Ni3Ta [#59]; MACE-MPA-0 (machine-learned potential); formation energy -0.36 eV per atom
Sn2VTiO8 [#71]; LDA (remark: doubtful: it includes the strain energy of another functional's geometry); formation energy -2.40 eV per atom
V2CuLiMg2O8 [#38]; MS0; formation energy -2.44 eV per atom
ordered Hf0.5Ti0.5S0.25Se1.75 [#156]; HSE06+D3(BJ); formation energy -1.43 eV per atom
ordered Mg0.5Cd0.5Se [#1]; SCAN+rVV10; formation energy -0.99 eV per atom
Sn4CuCo [#123]; LDA; formation energy -0.09 eV per atom
In2B4As3N3 [#156]; PET-OMAD-S (machine-learned potential); formation energy -0.15 eV per atom
Al5Zn3Sr2 [#115]; PBEsol; formation energy -0.25 eV per atom
CoFeMnSi [#216]; BEEF-vdW; formation energy -0.39 eV per atom
Al4In4NAs7 [#160]; PET-MAD-S 1.6 (machine-learned potential); formation energy -0.42 eV per atom
GaTa6Si [#200]; HSE06; formation energy -0.23 eV per atom
SnInCu2Au2 [#107]; HSE06; formation energy -0.14 eV per atom
InGa3AsBi3 [#38]; r²SCAN; formation energy -0.10 eV per atom
BiCoS4 [#12]; vdW-DF2; formation energy -0.29 eV per atom
PdLaGeO [#129]; HSE06 (remark: doubtful: it includes the strain energy of another functional's geometry); formation energy -1.61 eV per atom
ordered KBaAs0.25P0.75 [#215]; PBEsol; formation energy -0.71 eV per atom